First-principles data

formula; symmetry; case; method; remark; result
triclinic Ca4TiN4; P-1; -2% uniaxial strain along [001]; r2SCAN meta-GGA; -; "hole conductivity effective mass (directional harmonic mean) 1.532 m_0; strain energy E_s 1.645 meV/atom; uniaxial stress (+ tensile, − compressive) -1.514 GPa"
orthorhombic Sr4SSe3; Cmmm; -; TM; -; volume 30 Å^3/atom
rhombohedral GaSiP; R3m; -; optB88-vdW; -; volume 21 Å^3/atom
monoclinic NbPt2Se6; C2/m; -; HSE06+D3(BJ); -; calculated bandgap 0.0 eV
In5AlP5Sb; Pmm2; +1% uniaxial strain along [100]; r2SCAN meta-GGA; doubtful; hole conductivity effective mass (directional harmonic mean) 0.195 m_0
rhombohedral Cr2SnC; R3m; -; HSE06 hybrid DFT; -; frequency of the lowest Γ-point optical mode (negative values denote imaginary frequencies) 89.34 1/cm
tetragonal Mg6CdAl; P4/mmm; -; HSE06 hybrid DFT; -; density of electronic states g(E) within roughly 0.2 eV on either side of the Fermi level 0.349 states/eV per atom
hexagonal Pd2Si3; P63/mmc; -; DFT (PBEsol); without LO-TO splitting; ω_max(Γ) 330 1/cm
Li2SOH2; Pmn21; -; DFT (PBEsol); -; volume 11 Å^3/atom
orthorhombic VTiAs2; Pmc21; -; PBEsol+DMFT; -; "largest screened d-shell local moment in the paramagnetic phase 0.895 Bohr magnetons; largest instantaneous d-shell magnetic moment 2.074 Bohr magnetons; mass enhancement m*/m 1.845"
cubic MnNbZn4; F-43m; -; PET-OMat-S (machine-learned potential); -; volume 15 Å^3/atom
hexagonal Mn2RhN; P-6m2; -; SevenNet-0 (machine-learned potential); -; bulk elastic modulus 309 GPa
orthorhombic sulfur dioxide (SO2); Aea2; at 2 GPa; DD-r²SCANH; -; calculated min. direct gap 7.126 eV
tetragonal Rh6AgAuZn4; I4/mmm; -; HSE06 hybrid DFT; -; density of electronic states g(E) within roughly 0.4 eV on either side of the Fermi level 0.559 states/eV per atom
monoclinic PtAuAg10; Cm; -0.8% uniaxial strain along [010]; r2SCAN meta-GGA; -; "lattice parameter a 5.760 angstrom; unit-cell parameter b 9.418 angstrom; unit cell dimension c 7.686 angstrom; mass per unit volume 11.93 g/cm3; mean nearest-neighbour (NN) spacing 2.869 angstrom; shortest Au–neighbor distance in the first coordination shell 2.878 angstrom"
triclinic ScGaV2O8; P-1; -; DFT (PBEsol); -; calculated bandgap 2.0 eV